Computed values

CuCd2O3 (space group Immm, orthorhombic) by r2SCAN+U -> G-modulus 38 GPa, Young's modulus E 104 GPa
PTO (PbTiO3) (space group Pcca, orthorhombic) by r2SCAN meta-GGA -> G-modulus 20 GPa, Young's modulus E 52 GPa [measured: PbTiO3 (P4mm): Young's modulus 81 GPa (298 K)]
chromium(II,III) oxide (Cr3O4) (space group I4_1/amd, tetragonal) by r2SCAN+U -> G-modulus 72 GPa, Young's modulus E 190 GPa
Tl2Bi2Te (space group R-3m, rhombohedral) by r2SCAN meta-GGA -> G-modulus 12 GPa, Young's modulus E 30 GPa
fluorite-type cobalt fluoride by r2SCAN+U -> G-modulus 50 GPa, Young's modulus E 133 GPa [measured: CoF2 (rutile, P42/mnm): shear modulus 37.71 GPa (298 K, Hill average from single-crystal elastic constants, ultrasonic pulse)]
CaMg4Te5 (space group I-4, tetragonal) by r2SCAN+rVV10 -> G-modulus 10 GPa, Young's modulus E 27 GPa
Ti5Mn4 (space group R-3, rhombohedral) by r2SCAN meta-GGA -> G-modulus 50 GPa, Young's modulus E 121 GPa
ThScAu2InSn (space group P-4m2, tetragonal) by r2SCAN meta-GGA -> G-modulus 42 GPa, Young's modulus E 110 GPa
ScCr3Te6 (space group P-31c, trigonal) by r2SCAN+rVV10 -> G-modulus 28 GPa, Young's modulus E 69 GPa
C19N (space group P-1, triclinic) by r2SCAN+rVV10 -> G-modulus 122 GPa, Young's modulus E 294 GPa
Li4Hf2TiS6 (space group P2_1/m, monoclinic) by r2SCAN meta-GGA -> G-modulus 42 GPa, Young's modulus E 103 GPa
BiSnSbO6 (space group P312) by r2SCAN meta-GGA -> G-modulus 66 GPa, Young's modulus E 172 GPa
CeNi2 (space group Fd-3m) by r2SCAN meta-GGA -> G-modulus 44 GPa, Young's modulus E 119 GPa
rocksalt lithium bromide (space group Fm-3m, cubic) by r2SCAN meta-GGA -> G-modulus 19 GPa, Young's modulus E 46 GPa [measured: shear modulus 14.7 GPa (rock salt, 300 K, Hill average of single-crystal elastic constants, ultrasonic pulse), Young's modulus 37.67 GPa (NaCl structure, polycrystal, 298 K, Voigt-Reuss-Hill average of single-crystal constants, from single-crystal elastic constants)]
CmCo2 (space group I4_1/amd, tetragonal) by r2SCAN meta-GGA -> G-modulus 32 GPa, Young's modulus E 88 GPa
Cr2Ge (space group P-3m1, trigonal) by r2SCAN meta-GGA -> G-modulus 46 GPa, Young's modulus E 119 GPa
Na2FeSc3O7 (space group P63/mmc) by r2SCAN+U -> G-modulus 75 GPa, Young's modulus E 190 GPa
MoF5 (space group C2/m) by r2SCAN+U+rVV10 -> G-modulus 14 GPa, Young's modulus E 33 GPa
KAgFeF6 (space group I-4, tetragonal) by r2SCAN+U -> G-modulus 21 GPa, Young's modulus E 55 GPa
Lu2BeO4 (space group I4/mmm, tetragonal) by r2SCAN meta-GGA -> G-modulus 132.4 GPa, Young's modulus E 329 GPa
B2As (space group C2/m, monoclinic) by r2SCAN meta-GGA -> G-modulus 47 GPa, Young's modulus E 108 GPa
CuBe4N3 (space group R-3m, rhombohedral) by r2SCAN meta-GGA -> G-modulus 131 GPa, Young's modulus E 322 GPa
W2O3 (space group R-3c) by r2SCAN meta-GGA -> G-modulus 193 GPa, Young's modulus E 481 GPa
Lu2TaMnC3 (space group Cm, monoclinic) by r2SCAN meta-GGA -> G-modulus 107 GPa, Young's modulus E 252 GPa
Ca2In2O5 (space group Pnma, orthorhombic) by r2SCAN meta-GGA -> G-modulus 46 GPa, Young's modulus E 122 GPa
CdPb2As2 (space group R-3m, rhombohedral) by r2SCAN+rVV10 -> G-modulus 26 GPa, Young's modulus E 67 GPa
Ca4VO5 (space group R-3m, rhombohedral) by r2SCAN meta-GGA -> G-modulus 89 GPa, Young's modulus E 216 GPa
TbFe4Ge2 (space group P42/mnm) by r2SCAN meta-GGA -> G-modulus 32 GPa, Young's modulus E 89 GPa
MgTiNi2 (space group Fm-3m, cubic) by r2SCAN meta-GGA -> G-modulus 56.3 GPa, Young's modulus E 149 GPa
NiMn2Sb2O10 (space group P4_2/mnm, tetragonal) by r2SCAN+U -> G-modulus 113 GPa, Young's modulus E 289 GPa
U2Co2Al (space group Immm, orthorhombic) by r2SCAN meta-GGA -> G-modulus 33 GPa, Young's modulus E 91 GPa
Si3BC3S (space group P-3m1, trigonal) by r2SCAN+rVV10 -> G-modulus 71 GPa, Young's modulus E 174 GPa